First-principles data

Crystal, System, Theory, ∠(C–Ru–S)_max [deg]
gaseous Ru(CO)4(SMe2), name: tetracarbonyl(dimethyl sulfide)ruthenium, ωB97X-D3(BJ), 180